Crystal & Symmetry & Method & Result \\
\hline
SrCa3Ni8 & R3m & r2SCAN meta-GGA & ρ × λ (worst axis) 16.4 ×10⁻¹⁶ Ω m²; transport spin polarization P$_t$ 1 % \\
CaAg$_2$Ga$_3$ & C2/m & r2SCAN meta-GGA & ρ × λ (worst axis) 21.9 ×10⁻¹⁶ Ω m² \\
ordered Hf$_{0.5}$Ti$_{0.5}$Ta$_7$ & Cmmm & r2SCAN meta-GGA & ρ × λ (worst axis) 8.64 ×10⁻¹⁶ Ω m² \\
Ca$_2$ScAu$_2$ & P4/mbm & r2SCAN meta-GGA & ρ × λ (worst axis) 28.1 ×10⁻¹⁶ Ω m² \\
Cr$_2$P & P$\bar{6}$2m & r2SCAN meta-GGA & ρ × λ (worst axis) 37.2 ×10⁻¹⁶ Ω m²; transport spin polarization P$_t$ -39 % \\
Sr2Mg4InSn3 & P-4m2 & r2SCAN meta-GGA & ρ × λ (worst axis) 418 ×10⁻¹⁶ Ω m² \\
Cr$_4$GaC$_2$S & P$\bar{6}$m2 & r2SCAN meta-GGA & ρ × λ (worst axis) 474 ×10⁻¹⁶ Ω m² \\
SrPd$_2$As$_2$ & P4/mmm & r2SCAN meta-GGA & ρ × λ (worst axis) 23.9 ×10⁻¹⁶ Ω m² \\
BaPd2In & Pmmn & r2SCAN meta-GGA & ρ × λ (worst axis) 59.9 ×10⁻¹⁶ Ω m² \\
Ca$_2$PdZn & P2$_1$/m & r2SCAN meta-GGA & ρ × λ (worst axis) 22.2 ×10⁻¹⁶ Ω m² \\
Y$_2$NiAl$_7$ & I4$_1$md & r2SCAN meta-GGA & ρ × λ (worst axis) 36.0 ×10⁻¹⁶ Ω m² \\
ScRhPtCu & Pmmm & r2SCAN meta-GGA & ρ × λ (worst axis) 16.7 ×10⁻¹⁶ Ω m² \\
Nb$_2$WGa$_2$ & P4/mbm & r2SCAN meta-GGA & ρ × λ (worst axis) 31.9 ×10⁻¹⁶ Ω m² \\
Au3GeSb & C2/m & r2SCAN meta-GGA & ρ × λ (worst axis) 30.0 ×10⁻¹⁶ Ω m² \\
MgCuAl$_3$ & P2$_1$/m & r2SCAN meta-GGA & ρ × λ (worst axis) 15.1 ×10⁻¹⁶ Ω m² \\
Ti$_2$IrCu & Cmcm & r2SCAN meta-GGA & ρ × λ (worst axis) 19.8 ×10⁻¹⁶ Ω m² \\